Calculated properties

HSE06 predicts that Mn on Ga's site in InGaZnO4 (space group P2/m) (Ga and Zn ordered in rows, charge +1, spin 3/2, about Cs symmetry, nucleus: O with 1 Mn at 1.85 Å, 1 Ga at 1.90 Å and 1 Zn at 2.07 Å, 1.85 Å from the atom with the most spin, mean of 2 alike) has a principal ¹⁷O hyperfine value (smallest in size) of -1.47 MHz, a principal ¹⁷O hyperfine value (middle in size) of -14.7 MHz, a principal ¹⁷O hyperfine value (largest in size) of -15.6 MHz and a core-polarization part of the isotropic ¹⁷O hyperfine coupling of 0.93 MHz.
HSE06 predicts that a defect pair of an Al-site vacancy and a substitutional C impurity at the Al site in α-alumina (space group #167) (charge +3, spin 5/2, about C1 symmetry, nucleus: O with 4 Al at 1.86 to 2.08 Å, 2.43 Å from the atom with the most spin) has a principal ¹⁷O hyperfine value (smallest in size) of 0.72 MHz, a principal ¹⁷O hyperfine value (middle in size) of 0.89 MHz, a principal ¹⁷O hyperfine value (largest in size) of -16.6 MHz and a core-polarization part of the isotropic ¹⁷O hyperfine coupling of 4.88 MHz.
HSE06 predicts that an Y-site vacancy in C-type yttrium oxide (charge +1, spin 1, on the Y site with 6 O at a mean 2.28 Å, about C1 symmetry, nucleus: O with 3 Y at 2.28 to 2.40 Å, with the most spin) (remark: the state is in doubt) has a principal ¹⁷O hyperfine value (smallest in size) of 42.5 MHz, a principal ¹⁷O hyperfine value (middle in size) of 43.2 MHz, a principal ¹⁷O hyperfine value (largest in size) of -148 MHz and a core-polarization part of the isotropic ¹⁷O hyperfine coupling of 53.6 MHz.
HSE06 gives interstitial Hf in monoclinic hafnium oxide (charge +1, spin 1/2, about C1 symmetry, nucleus: O with 4 Hf at 2.11 to 2.25 Å, 3.35 Å from the atom with the most spin) a principal ¹⁷O hyperfine value (smallest in size) of -11.4 MHz, a principal ¹⁷O hyperfine value (middle in size) of -11.6 MHz, a principal ¹⁷O hyperfine value (largest in size) of -21.3 MHz and a core-polarization part of the isotropic ¹⁷O hyperfine coupling of 2.02 MHz.
HSE06 predicts that a defect pair of a substitutional C impurity at the Si site and a substitutional Al impurity at the Si site in α-quartz silica (space group #154) (charge +1, spin 1, about C1 symmetry, nucleus: O with 1 Si at 1.68 Å and 1 Al at 1.81 Å, 4.07 Å from the atom with the most spin) has a principal ¹⁷O hyperfine value (smallest in size) of 32.5 MHz, a principal ¹⁷O hyperfine value (middle in size) of 33.0 MHz, a principal ¹⁷O hyperfine value (largest in size) of -132 MHz and a core-polarization part of the isotropic ¹⁷O hyperfine coupling of 45.8 MHz.
HSE06 predicts that a substitutional Fe impurity at the Ti site in anatase (titanium dioxide) (charge -2, spin 2, about D2d symmetry, nucleus: O with 2 Ti at 1.87 to 1.88 Å and 1 Fe at 2.11 Å, 2.11 Å from the atom with the most spin, mean of 2 alike) has a principal ¹⁷O hyperfine value (smallest in size) of -7.54 MHz, a principal ¹⁷O hyperfine value (middle in size) of -8.89 MHz, a principal ¹⁷O hyperfine value (largest in size) of -13.8 MHz and a core-polarization part of the isotropic ¹⁷O hyperfine coupling of 1.75 MHz.
HSE06 gives a substitutional As impurity at the Zr site in monoclinic zirconia (charge 0, spin 1/2, about C1 symmetry, nucleus: O with 3 Zr at 2.09 to 2.21 Å, 2.51 Å from the atom with the most spin) (remark: this charge is never the stable one) a principal ¹⁷O hyperfine value (smallest in size) of -13.5 MHz, a principal ¹⁷O hyperfine value (middle in size) of -13.5 MHz, a principal ¹⁷O hyperfine value (largest in size) of -33.2 MHz and a core-polarization part of the isotropic ¹⁷O hyperfine coupling of 5.04 MHz.
HSE06 gives F on O's site next to a vacancy of Ga in β-Ga2O3 (space group C2/m) (charge +1, spin 3/2, on the Ga site with 4 O at a mean 1.84 Å and the O site with 3 Ga at a mean 1.91 Å, about Cs symmetry, nucleus: O with 3 Ga at 1.85 to 1.96 Å, 2.53 Å from the atom with the most spin, mean of 2 alike) (remark: the ground state is unsure) a principal ¹⁷O hyperfine value (smallest in size) of -2.59 MHz, a principal ¹⁷O hyperfine value (middle in size) of -2.85 MHz, a principal ¹⁷O hyperfine value (largest in size) of -18.2 MHz and a core-polarization part of the isotropic ¹⁷O hyperfine coupling of 4.24 MHz.
HSE06 predicts that an oxygen–indium divacancy in bixbyite indium oxide (charge 0, spin 1/2, on the In site with 6 O at a mean 2.19 Å, about C1 symmetry, nucleus: O with 3 In at 2.17 to 2.28 Å, with the most spin) (remark: this charge is never the stable one) has a principal ¹⁷O hyperfine value (smallest in size) of 79.6 MHz, a principal ¹⁷O hyperfine value (middle in size) of 80.0 MHz, a principal ¹⁷O hyperfine value (largest in size) of -315 MHz and a core-polarization part of the isotropic ¹⁷O hyperfine coupling of 114 MHz.
HSE06 predicts that an oxygen divacancy in hexagonal germanium dioxide (charge -1, spin 1/2, about C2 symmetry, nucleus: O with 2 Ge at 1.71 to 1.83 Å, 1.83 Å from the atom with the most spin, mean of 2 alike) has a principal ¹⁷O hyperfine value (smallest in size) of -4.35 MHz, a principal ¹⁷O hyperfine value (middle in size) of 6.64 MHz, a principal ¹⁷O hyperfine value (largest in size) of 6.88 MHz and a core-polarization part of the isotropic ¹⁷O hyperfine coupling of 2.68 MHz.
HSE06 predicts that a defect pair of an O-site vacancy and a substitutional Al impurity at the Zr site in ordered Hf0.5Zr0.5O2 (space group #7) (polar orthorhombic phase, Hf and Zr in alternate (001) planes, charge +2, spin 1/2, on the O site with 2 Hf and 2 Zr at a mean 2.19 Å, about C1 symmetry, nucleus: O with 2 Zr at 2.04 to 2.29 Å and 1 Hf at 2.07 Å, 2.61 Å from the atom with the most spin) has a principal ¹⁷O hyperfine value (smallest in size) of -4.44 MHz, a principal ¹⁷O hyperfine value (middle in size) of -4.77 MHz, a principal ¹⁷O hyperfine value (largest in size) of -39.1 MHz and a core-polarization part of the isotropic ¹⁷O hyperfine coupling of 9.64 MHz.
HSE06 gives Zn on Si's site in Si2N2O (space group Cmc21) (charge +1, spin 3/2, about C1 symmetry, nucleus: O with 2 Si at 1.61 to 1.64 Å, 3.57 Å from the atom with the most spin) (remark: not fully relaxed) a principal ¹⁷O hyperfine value (smallest in size) of -3.19 MHz, a principal ¹⁷O hyperfine value (middle in size) of -3.46 MHz, a principal ¹⁷O hyperfine value (largest in size) of -7.90 MHz and a core-polarization part of the isotropic ¹⁷O hyperfine coupling of 1.17 MHz.
HSE06 predicts that O in an interstitial position in wurtzite aluminum nitride (charge -1, spin 1/2, about Cs symmetry, nucleus: O with 3 Al at 1.73 to 1.96 Å, part of the defect, 2.03 Å from the atom with the most spin) (remark: this charge is never the stable one) has a principal ¹⁷O hyperfine value (smallest in size) of -53.9 MHz, a principal ¹⁷O hyperfine value (middle in size) of -54.4 MHz, a principal ¹⁷O hyperfine value (largest in size) of -176 MHz and a core-polarization part of the isotropic ¹⁷O hyperfine coupling of 33.7 MHz.
HSE06 gives a defect pair of a Zn-site vacancy and a substitutional N impurity at the O site in zincite (zinc oxide) (charge -2, spin 1/2, about Cs symmetry, nucleus: O with 4 Zn at 1.95 to 2.03 Å, 3.12 Å from the atom with the most spin, mean of 2 alike) a principal ¹⁷O hyperfine value (smallest in size) of -0.60 MHz, a principal ¹⁷O hyperfine value (middle in size) of -0.78 MHz, a principal ¹⁷O hyperfine value (largest in size) of -4.81 MHz and a core-polarization part of the isotropic ¹⁷O hyperfine coupling of 0.80 MHz.